Simulation summary

## Cd₂HgSe₃ (No. 4), V_Hg⁰, calculated in a cell of 24 atoms
r²SCAN results
mean outward shift of the defect site's first shell of neighbours: -0.171 Å
largest shift of a host atom: 0.197 Å

## IrNi (No. 59)
LDA results
density of states within about 0.4 eV of the Fermi level: 1.459 states/eV per atom

## UBC (No. 63), (1 0 0) surface, 5.4-Å-thick slab
r²SCAN+SOC results
density of states within about 0.2 eV of the Fermi level: 1.432 states/eV per atom

## YRh2Bi2 (Pmmn), (010) surface, 9.5 Å film
HSE06 results
work function: 3.60 eV

## C11b Ti₂Pd
AM05 results
density of states within about 0.4 eV of the Fermi level: 0.793 states/eV per atom

## Cd₃HgZn₃Te₇ (No. 160), vanadium dopant on a zinc site (site 1 of 3), 1 out of 9
r²SCAN+rVV10 results
remark: doubtful: it includes the strain energy of another functional's geometry
substitution energy: 0.78 eV

## LaZnAl (No. 12), (1 0 0) surface, 7.6-Å-thick slab
MACE-MPA-0 (machine-learned potential) results
surface energy: 0.93 J/m²

## MnO (No. 166), Bi_Mn, (0001)-oriented, in-plane biaxial strain of -3.6%, 1 of 14 sites doped
PBEsol results
lattice constant a: 3.033 Å
lattice constant c: 7.904 Å
mean distance from the doped site to its 6 nearest neighbours: 2.349 Å
change in volume per atom: 4.024 %

## W₂MoGe₂Si₄ (No. 107), (1 1 0) surface, 6.9-Å-thick slab
r²SCAN results
computed band gap: 0.00 eV

## Ag₃VTe₄ (No. 31)
LDA results
computed gap between filled and empty levels: 0.087 eV

## Ba₃Mg₂As₄ (No. 12)
PBEsol+D3(BJ) results
computed band gap: 0.00 eV

## Ti₂VMoC₄ (No. 160)
r²SCAN results
density of states within about 0.4 eV of the Fermi level: 0.415 states/eV per atom

## Zr₅Ga₃, thin (101)-oriented layer, approximately 7 Å thick, with Al on the outermost Ga sites
N12 results
work function: 3.50 eV

## NiCu2Al2, (010) film, about 7 Å thick ({001} on the underlying tetragonal axes), with Sn for the outermost Al
r²SCAN results
computed band gap: 0.00 eV

## Bi₂S₃ (No. 167), (0001) surface, 9.3-Å-thick slab
HSE06 results
ionization energy: 5.16 eV

## UCrO₄ (No. 14), (0 0 1) surface, 8.0-Å-thick slab
PBEsol results
largest spin moment on one atom: 2.293 μB

## Cu2CdSiS4 (Pmn21), Mn substituting for Si, 1 in 4
r²SCAN results
net spin moment of the cell: 3 μB
largest spin moment on one atom: 3.692 μB

## MoIr₃ (No. 194), Mn_Mo, 1 out of 6
r²SCAN results
density of states within about 0.4 eV of the Fermi level: 0.544 states/eV per atom
spin polarisation near the Fermi level: 14.01 %
net spin moment of the cell: 4.404 μB
largest spin moment on one atom: 3.935 μB

## CaLa₃Te₄ (No. 194), Se_Te (next to 3 Ca and 3 La), 3.12% Se-doped
PBEsol results
density of states within about 0.4 eV of the Fermi level: 0.594 states/eV per atom

## Zr₂MoW₃O₁₆ (No. 1)
HSE06 results
computed band gap: 4.57 eV

## Ca2SnO4 (Pbam), In substituting for Ca, 1 in 8
r²SCAN+D3(BJ) results
substitution energy: 5.05 eV

## Au₃Ag₃In₂ (No. 156)
HSE06 results
density of states within about 0.4 eV of the Fermi level: 0.281 states/eV per atom

## Sc4Au3Sn (R-3m)
PBEsol results
density of states within about 0.2 eV of the Fermi level: 0.870 states/eV per atom
shear modulus (Hill average): 22.68 GPa
Young's modulus (Hill average): 63.38 GPa
elastic constant C11: 149.2 GPa
elastic constant C12: 95.10 GPa
elastic constant C13: 69.20 GPa

## hexagonal MnCoGe (P63/mmc), Al substituting for Ge, 1 in 12
PET-OMat-S (machine-learned potential) results
substitution energy: -0.18 eV